First-principles data

## HfTi2Zn3 in P4/mmm
DFT (r2SCAN) results
elastic constant (C11): 148 GPa
elastic constant (C12): 103 GPa
elastic constant (C13): 104 GPa
elastic constant (C33): 154 GPa
elastic constant (C44): 98.7 GPa
elastic constant (C66): 104 GPa

## V$_3$O$_7$ (trivanadium heptoxide) in Pmmn
r2SCAN+U+rVV10 results
elastic constant (C44): 37.9 GPa
elastic constant (C55): 54.1 GPa
elastic constant (C66): 68.8 GPa

## Y$_2$Rh$_3$Pt in R$\bar{3}$m
DFT (r2SCAN) results
elastic constant (C11): 268 GPa
elastic constant (C12): 123 GPa
elastic constant (C13): 120 GPa
elastic constant (C33): 278 GPa
elastic constant (C44): 63.9 GPa
elastic constant (C14): 16.5 GPa

## BiCo$_2$GaS$_6$ in P2$_1$/m
DFT (r2SCAN) results
elastic constant (C11): 99.1 GPa
elastic constant (C12): 29.9 GPa
elastic constant (C13): 26.1 GPa
elastic constant (C22): 174 GPa
elastic constant (C23): 38.1 GPa
elastic constant (C33): 120 GPa

## SrPdSb$_2$ in Cmcm
r2SCAN+rVV10 results
elastic constant (C44): 18.4 GPa
elastic constant (C55): 15.8 GPa
elastic constant (C66): 28.4 GPa

## Ag$_8$Au$_2$Sn in C2/m
DFT (r2SCAN) results
elastic constant (C44): 36.4 GPa
elastic constant (C55): 16.4 GPa
elastic constant (C66): 38.2 GPa
elastic constant (C15): -8.6 GPa
elastic constant (C25): 1.7 GPa
elastic constant (C35): 9.7 GPa

## IrGe in P6$_3$/mmc
DFT (r2SCAN) results
elastic constant (C11): 259 GPa
elastic constant (C12): 177 GPa
elastic constant (C13): 143 GPa
elastic constant (C33): 442 GPa
elastic constant (C44): 119 GPa

## Ba$_6$P$_2$NF$_3$ in C2/m
r2SCAN+rVV10 results
elastic constant (C11): 81.7 GPa
elastic constant (C12): 22.0 GPa
elastic constant (C13): 28.0 GPa
elastic constant (C22): 40.0 GPa
elastic constant (C23): 13.6 GPa
elastic constant (C33): 36.7 GPa